Computed values

the Ca2HfO4 member of the Ruddlesden-Popper homologous series ((001) film at +2% biaxial strain, space group Pbca, the ideal Ruddlesden-Popper cell's axes a ≤ b, single domain at 0 K and fixed strain) was studied in DFT-LDA (remark: not checked against measurements), where its effective out-of-plane k value over ±1 MV/cm equals 13.2, its electric-field-induced polarisation normal to the film plane at 1 MV/cm equals 1.08 μC/cm² and its stored energy density U (E = 1 MV/cm, out of plane) equals 0.54 J/cm³.
Within DFT (PBEsol), (Y, Cl) co-doped anatase TiO2 (1 Y_Ti + 1 Cl_O in 16 f.u.) (lowest arrangement found, stress-free, space group Pm, the ideal anatase cell's axes a ≤ b, single domain at 0 K and fixed strain) (remark: the same calculation in r2SCAN+rVV10 missed its lab check; the cell is polar, so this may be a frozen ferroelectric's response) is found to have a large-signal permittivity along b over ±1 MV/cm of 79.1, an electric-field-induced polarisation in the b direction under 1 MV/cm of 6.91 μC/cm² and an energy storage density at 1 MV/cm along b of 3.21 J/cm³.
perovskite LaAlO3 ((001) film at -3% biaxial strain, space group I4/mcm, pseudocubic axes a ≤ b, single domain at 0 K and fixed strain) was studied in r2SCAN+rVV10 with PBEsol's Born charges and ε∞ (remark: not checked against measurements), where its effective out-of-plane k value over ±1 MV/cm equals 30.2, its electric-field-induced polarisation normal to the film plane at 1 MV/cm equals 2.59 μC/cm² and its stored energy density U (E = 1 MV/cm, out of plane) equals 1.29 J/cm³.
TiO2 in the anatase structure (monodomain epitaxial (101) film, misfit strain +2%, C2/m symmetry, ideal anatase cell setting, at 0 K and constant strain) was studied in DFT (PBEsol) (remark: the same calculation in r2SCAN+rVV10 missed its lab check), where its effective out-of-plane k value over ±1 MV/cm equals 49.4, its electric-field-induced polarisation normal to the film plane at 1 MV/cm equals 4.28 μC/cm² and its stored energy density U (E = 1 MV/cm, out of plane) equals 2.13 J/cm³.
an anatase TiO2 supercell of 12 formula units with 2 Ti replaced by Al and 1 O vacancy (single SQS, zero stress, space group P1, ideal anatase axes with a ≤ b, single domain at 0 K and constant strain) was studied in DFT (PBEsol) (remark: the same calculation in r2SCAN+rVV10 missed its lab check), where its large-signal permittivity along b over ±1 MV/cm equals 44.1, its ΔPb at 1 MV/cm (stiffer polarity) equals 3.80 μC/cm², its stored energy density at 1 MV/cm along the b axis for the stiffer field polarity equals 1.88 J/cm³, its ΔPb from 0 to 1 MV/cm (E ∥ b, softer sense) equals 3.82 μC/cm² and its b-axis energy storage density (ESD) at 1 MV/cm in the softer sense equals 1.89 J/cm³.
Within DFT-LDA, a perovskite (CaTiO3)_8 cell with 1 H inserted interstitially and Y occupying 1 of the Ti positions (most favorable arrangement found, cell and ions relaxed, space group P1, pseudo-cubic axes with a ≤ b ≤ c, monodomain fixed-strain response at 0 K) (remark: the same calculation in r2SCAN+rVV10 missed its lab check; seems to include a switch that may be irreversible; the cell is polar, so this may be a frozen ferroelectric's response; r2SCAN+rVV10 overestimates undoped CaTiO3's permittivity) is found to have a large-signal permittivity along b over ±1 MV/cm of 126, a ΔPb at 1 MV/cm (stiffer polarity) of 7.54 μC/cm², a stored energy density at 1 MV/cm along the b axis for the stiffer field polarity of 3.16 J/cm³, a ΔPb from 0 to 1 MV/cm (E ∥ b, softer sense) of 14.63 μC/cm² and a b-axis energy storage density (ESD) at 1 MV/cm in the softer sense of 3.18 J/cm³.
Within DFT-LDA, the Sr3Ti2O7 member of the Ruddlesden-Popper homologous series ((001) film biaxially strained by -1%, I4/mmm structure, indexed on the parent RP cell with a ≤ b, single domain, clamped at constant strain, 0 K) (remark: the same calculation in r2SCAN+rVV10 missed its lab check; its symmetry isn't settled) is found to have an effective out-of-plane k value over ±1 MV/cm of 29.8, an electric-field-induced polarisation normal to the film plane at 1 MV/cm of 2.55 μC/cm² and a stored energy density U (E = 1 MV/cm, out of plane) of 1.27 J/cm³.
silicon-alloyed rutile TiO2 containing 1 Si in place of Ti per 8 formula units (P-1 film in (101) orientation, in-plane lattice locked to RuO2, ideal rutile coordinate system, one domain, fixed cell at 0 K) was studied in DFT (PBEsol) (remark: the same calculation in r2SCAN+rVV10 missed its lab check; undoped rutile TiO2 comes out much too soft), where its effective out-of-plane k value over ±1 MV/cm equals 121, its electric-field-induced polarisation normal to the film plane at 1 MV/cm equals 10.66 μC/cm² and its stored energy density U (E = 1 MV/cm, out of plane) equals 5.22 J/cm³.